| Crystal | Symmetry | System | Functional | Computed energy gap [eV] |
|---|---|---|---|---|
| C4H16Cl4FeN2 | P21/c | at 1 GPa | r2SCAN+rVV10 | 0.9 |